Computed values

## La3TaO7 (110)/SiO2 (100) [P4_12_12]
r²SCAN+rVV10 results
shortest distance across: 1.59 Å

## Tm (0001)/SnS2 (0001)
r²SCAN+rVV10 results
shortest distance across: 2.53 Å
interface dipole: -2.98 eV